| Crystal | Symmetry | Case | Theory | Remark | Result |
|---|---|---|---|---|---|
| Mo | Im-3m | Ar on Mo's site at the ⟨100⟩ edge dislocation, Burgers vector ⟨100⟩, line along ⟨011⟩, glide plane (011), one defect per 8.9 Å of line | r2SCAN on PBEsol geometries | this method missed its lab check in other metals | binding energy to the dislocation (positive = attractive) 3.61 eV |
| SiH₂Cl₂ on AlN(101̄0) where each outermost Al holds one NH₂ and each outermost N holds one H | - | adsorbed without dissociation, 1.08/nm² | r2SCAN+rVV10 | partly dissociated, with a bond stretched by over 18% | surface deformation energy 2.08 eV; adsorbate deformation energy 3.32 eV; ΔE_int of the deformed adsorbate and slab -6.43 eV; E_ads,nl (nonlocal dispersion part of the adsorption energy) -0.40 eV; change in zero-point vibrational energy on adsorption 0.08 eV; highest harmonic vibrational frequency of the adsorbate 2304 cm^-1 |
| gaseous TaI2 | - | name: tantalum diiodide | binary-encounter-Bethe (BEB) theory on G0W0 levels//ωB97X-D3(BJ) | not checked against measurements; a ground state's spin is unsure | electron collisional ionisation rate coefficient in a Maxwellian plasma with kT_e = 2 eV 1.3e-15 m³/s; electron collisional ionisation rate coefficient in a Maxwellian plasma with kT_e = 3 eV 8.2e-15 m³/s; electron collisional ionisation rate coefficient in a Maxwellian plasma with kT_e = 5 eV 4.1e-14 m³/s; electron collisional ionisation rate coefficient in a Maxwellian plasma with kT_e = 10 eV 1.7e-13 m³/s |
| Si–C bond-breaking reaction of Si(OH)₃-CH₂SiH₃ (a cluster modeling SiC or SiCO) with HF₂⁻ in water | - | explicit solvation by 3 further H2O, 1 mol dm⁻³ etchant, by an associative mechanism | r2SCAN-D4/SMD//B3LYP-D4 | this method missed its lab check | ΔGRC relative to isolated reactants (T = 25 °C) 0.8 kJ mol⁻¹ |
| ZrSiO4 | I41/amd | Al on Si's site next to Al on Si's site, charge -1, spin 1/2, about Cs symmetry, nucleus: Zr with 8 O at 2.11 to 2.34 Å, 2.34 Å from the atom with the most spin | DD-PBE0 on HSE06 geometries | this charge is never the stable one; the isotropic part lacks core polarization | ⁹¹Zr anisotropic hyperfine coupling constant b (A∥ = a + 2b) 0.35 MHz |
| HfO₄Zr | Pc | lanthanum–hydrogen complex (La_Hf–Hᵢ), polar orthorhombic phase, Hf and Zr in alternate (001) planes, charge +1, spin 1/2, about C1 symmetry, nucleus: Hf with 7 O at 2.03 to 2.25 Å, 2.09 Å from the atom with the most spin | PBEsol on HSE06 geometries | a lower, rearranged state exists | spin density integrated over the atom's Voronoi cell -0.008 electrons |
| exchange reaction MoI₄(g) + BCl₃(g) → MoClI₃(g) + BCl₂I(g) | - | - | PBE0-D3(BJ)//ωB97X-D3(BJ) | not checked against measurements | ΔHTS (T = 298 K, triplet, step 2/2, rel. to separated reactants) 31.3 kJ mol⁻¹ |
| pair of neutral Re and Os atoms in vacuum | - | most stable electronic state found within the spin-unrestricted approach | scalar-relativistic MP2 | unlike r2SCAN's | 2M_S at R = 1.6 Å 1 |
| In-Ga-O in the amorphous phase (In:Ga at. ratio 1:2) | - | Ga atom (bonded to 5 O at 1.88 to 2.17 Å), melt-quench model no. 5, without defects | HSE06 on r2SCAN geometries | such values missed their lab check; a learned potential made the glass | C_Q(⁷¹Ga) 25.5 MHz |
| m-O₂Zr | - | calcium–vacancy complex (Ca_Zr–V_O), charge -1, spin 1/2, on the O site with 3 Zr at a mean 2.09 Å, about C1 symmetry, nucleus: Zr with 6 O at 2.05 to 2.27 Å, 3.48 Å from the atom with the most spin | DD-PBE0 on HSE06 geometries | hardly checked against measurements for such a metal; the orbital term is left out, and may be large; the isotropic part lacks core polarization | ⁹¹Zr anisotropic hyperfine coupling constant b (A∥ = a + 2b) -12.2 MHz |
| pristine Ru(0001) | - | band of the antisymmetric Ru-N stretch of N bonded to two C and two Ru (mixed with the skeletal bend at N bonded to two C and two Ru; one mode per cell) at the reacting site after the step NMe2* → MeN=CH2* + H* (earlier: NMe2 is adsorbed alone), A_cell = 1.0 nm² | DFT-PBEsol | such values missed their lab check in r2SCAN+rVV10; the product may have lower forms | harmonic wavenumber 384 cm^-1 |
| perovskite SrZrO3 with 6 Sn for Zr in 8 formula units | - | one quasi-random cell, stress-free, space group P21/m | DFT-PBEsol | not checked against measurements | computed Eg 2.60 eV |
| HfO₂ | Pca2₁ | hydrogen–hydrogen complex (Hᵢ–Hᵢ), charge -2, C1 symmetry, local vibrational mode: the highest of 6 | DFT-r2SCAN | - | harmonic wavenumber 1702 cm^-1; ω_harm (96-site cell, 1 k-point) 1706 cm^-1; harmonic LVM frequency ω after D substitution of both H atoms in the defect 1215 cm^-1 |
| reaction CH₂* + O* → CH* + OH* on the Ir(100) surface | - | - | RPBE//rev-vdW-DF2 | a lower minimum lies just before the saddle | energy barrier measured from the isolated adsorbed reactants 0.61 eV |
| aqueous oxidation of the Si-H bond of Si-H on the dimer of a nine-atom cage cut from Si(100) and capped with H (a cluster model of silicon) by H2O2 | - | concerted oxidation pathway, an alternative to the lowest one located, 3 additional explicit waters, etchant concentration 1 mol/L | ωB97M-V/C-PCM//B3LYP-D4 | this method missed its lab check | activation free energy at 25 °C (largest rise from the reactants or any earlier minimum) 148.5 kJ mol⁻¹ |
| (101) face of α-cristobalite (SiO₂) bearing 4.9 single silanols (≡Si–OH) per square nanometre | - | reaction O-AlEt(OH)* + H2O → O-Al(OH)2* + C2H6 (co-reactant's ligand exchange; following O-H* + AlEt3 → O-AlEt2* + C2H6 and then O-AlEt2* + H2O → O-AlEt(OH)* + C2H6; the grafted Al is bonded to one O and one OH of the surface), lateral cell size 1.63 nm² | HSE06-D3(BJ)//r2SCAN+rVV10 with a ωB97M-V cluster correction | r2SCAN+rVV10 missed its lab check on barriers | barrier height ΔE‡ referenced to the adsorbed reactant state 1.53 eV; transition-state energy relative to the separated reactants 0.47 eV; reverse barrier height measured from the adsorbed product state 2.28 eV |